First-principles data

Task: estimate the DFT (r2SCAN) result for TiSn7O16 in Immm.
Answer: optical dielectric constant calculated with r2SCAN 4.38

Q: What does DFT (r2SCAN) give for Cd2GeSiP4 in I-4?
A: The optical dielectric constant calculated with r2SCAN is 10.15.

Q: What does DFT (r2SCAN) give for Rb2Ga2B2P4O16(OH)2 in P-1?
A: The optical dielectric constant calculated with r2SCAN is 2.62.

Q: What does DFT (r2SCAN) give for CaBi4O8 in P-1?
A: The optical dielectric constant calculated with r2SCAN is 5.22.

Task: estimate the DFT (r2SCAN) result for Ag2Al2Se3S in C2.
Answer: optical dielectric constant calculated with r2SCAN 5.89

Task: estimate the DFT (r2SCAN) result for Sr4HfO6 in R-3c.
Answer: optical dielectric constant calculated with r2SCAN 3.69

Task: estimate the DFT (r2SCAN) result for Ag2HfTeO6 in R3.
Answer: optical dielectric constant calculated with r2SCAN 4.43

Q: What does DFT (r2SCAN) give for Na5P3O10 in C2/c?
A: The optical dielectric constant calculated with r2SCAN is 2.25.